DFT-r2SCAN run on Zr3CrMn8 [P1] finished: magnetisation = 0.12 T, spin polarisation at Fermi level = 16 %
r2SCAN+rVV10 run on ThRa₃Se₇ [Imm2] finished: energy above hull = 1 meV/atom, cohesive energy = 4.60 eV/atom, density = 6.65 g/cm³, formation energy with spin-orbit coupling = -1.849 eV/atom
r2SCAN+rVV10 run on CsK2AgCl4 [Cmcm] finished: volume = 31 Å³/atom
DFT-r2SCAN run on SnZnCaSr [F-43m] finished: volume = 29 Å³/atom
r2SCAN+rVV10 run on GaInS₃ [P1] finished: electron effective mass = 0.27 m_e
r2SCAN+U run on BaCo3(P2O7)2 [P21/c] finished: bulk over shear modulus = 1.97, longitudinal sound speed = 6.09 km/s, transverse sound speed = 3.35 km/s, mean sound speed = 3.73 km/s, Debye temperature = 484 K, minimum lattice thermal conductivity = 1.4 W/(m K)
DFT-r2SCAN run on CuCoY₂C [P4/mmm] finished: field gradient Vzz (Y) = -16.6 ×10²¹ V/m², field gradient's asymmetry (Y) = 0.20, field gradient Vzz (Co) = -8.14 ×10²¹ V/m², field gradient's asymmetry (Co) = 0.00, quadrupole coupling size (Co) = 82.7 MHz, highest NQR line (Co) = 17.7 MHz
DFT-r2SCAN run on IrRuV [Cmcm] finished: states at the Fermi level per eV per atom of its element (V 3d) = 1.25, states at the Fermi level per eV per atom of its element (Ru 4d) = 0.89, states at the Fermi level per eV per atom of its element (Ir 5d) = 0.50
DFT-r2SCAN run on Al₂Ga₂Ce [I4/mmm] finished: permittivity at 633 nm (ε1) = 1.3, permittivity at 633 nm (ε2) = 24
DFT-r2SCAN run on NbZr₂Mg [P4/mmm] finished: resistivity times mean free path along worst axis = 16.9 ×10⁻¹⁶ Ω m²
r2SCAN+rVV10 run on C₁₄H₈Cl₂N₄ [P2₁/c] finished: electron density of states mass = 13 m_e, effective density of conduction states at 300 K = 1.1e+21 per cm³, distance to the next conduction band = 0.00 eV, hole density of states mass = 19 m_e, effective density of valence states at 300 K = 2e+21 per cm³, distance to the next valence band = 0.00 eV
r2SCAN+U run on WAmO₄ [C2/c] finished: magnetisation = 1.04 T, spin polarisation at Fermi level = 100 %
DFT-r2SCAN run on UAg₂Tl₂S₄ [C2/m] finished: site moments (U) = 1.95 μB
DFT-r2SCAN run on MgGeIrO₆ [P-31c] finished: electron effective mass = 1.60 m_e
r2SCAN+rVV10 run on Au₂CuGeTe₄ [I-4] finished: colour CIELAB (L*) = 59, colour CIELAB (a*) = -1, colour CIELAB (b*) = -10, colour CIELAB (C*) = 10
r2SCAN+U run on Sr2Mn(BO3)2 [C2/m] finished: mean Bader charge (Sr) = 1.64 e, mean Bader charge (Mn) = 1.56 e, mean Bader charge (B) = 2.39 e, mean Bader charge (O) = -1.60 e
DFT-r2SCAN run on InNb₃C [Cmcm] finished: absorption of a small sphere in water (400 to 700 nm) = 13 μm²/μm³, absorption of a small sphere in water (700 to 1350 nm) = 4.8 μm²/μm³
DFT-HSE06 run on Ca₄Sb₂S [I4/mmm] finished: computed band gap = 1.4 eV
r2SCAN+U+rVV10 run on WRbOBr₄ [C2/m] finished: elastic constant (C11) = 23.0 GPa, elastic constant (C12) = 8.0 GPa, elastic constant (C13) = 8.5 GPa, elastic constant (C22) = 217 GPa, elastic constant (C23) = 13.6 GPa, elastic constant (C33) = 36.0 GPa
DFT-HSE06 run on Cu2AsPO7 [Cm] finished: sizes of the largest moments within atomic spheres (Cu) = 0.79 μB
DFT-HSE06 run on Sr₂CuH₂Se₄O₁₂ [P-1] finished: computed least direct gap = 4.17 eV
DFT-r2SCAN run on Ga₂Ag₂Ba [P4/nmm] finished: plasma frequency = 4.32 eV, rms Fermi velocity = 5.17 ×10⁵ m/s, resistivity times mean free path = 15.4 ×10⁻¹⁶ Ω m², lowest plasma frequency = 3.45 eV, highest plasma frequency = 4.69 eV, resistivity times mean free path along best axis = 12.5 ×10⁻¹⁶ Ω m²
DFT-r2SCAN run on Ga₂Rh₄Sc₃ [P-3m1] finished: shear modulus = 64.3 GPa, Young's modulus = 168 GPa, Poisson ratio = 0.30, density = 8.11 g/cm³, hydrostatic bulk modulus = 142 GPa, universal anisotropy index = 0.23
r2SCAN+U+rVV10 run on Cs3BaMn2Br9 [P-3m1] finished: hole mass (in the ab plane) = 4.8 m_e, hole mass (along c) = 17 m_e